With r2SCAN, we obtain for Ca2IrN2 [I4/mmm, tetragonal] a size of the Ir NMR quadrupolar coupling CQ of 1363 MHz and a highest NQR transition frequency for Ir of 682 MHz.
Calculations on BHg2RbSe4 [I222, orthorhombic] with r²SCAN+rVV10 yield a size of the Hg NMR quadrupolar coupling CQ of 533 MHz, a highest NQR transition frequency for Hg of 267 MHz and a boron electric field gradient (EFG) asymmetry parameter of 0.28.
Calculations on ClIrLa2 [R-3m, rhombohedral] with r²SCAN+rVV10 yield a size of the Ir NMR quadrupolar coupling CQ of 331 MHz and a highest NQR transition frequency for Ir of 165 MHz.
With r2SCAN, we obtain for IrTiV2 [Ama2, orthorhombic] a size of the Ir NMR quadrupolar coupling CQ of 53.6 MHz and a highest NQR transition frequency for Ir of 26.9 MHz.
Calculations on CaIrO6Pt [P-31c, trigonal] with r2SCAN yield a size of the Ir NMR quadrupolar coupling CQ of 216 MHz and a highest NQR transition frequency for Ir of 108 MHz.
With r²SCAN+rVV10, we obtain for NaHg2OsO4 [I-4m2] a size of the Os NMR quadrupolar coupling CQ of 437 MHz and a highest NQR transition frequency for Os of 219 MHz.
Calculations on IrNSiSr [P4/nmm, tetragonal] with r2SCAN yield a size of the Ir NMR quadrupolar coupling CQ of 637 MHz and a highest NQR transition frequency for Ir of 319 MHz.
Calculations on Au2O4Zn [I4_1/amd, tetragonal] with r2SCAN yield a size of the Au NMR quadrupolar coupling CQ of 131 MHz and a highest NQR transition frequency for Au of 65.7 MHz.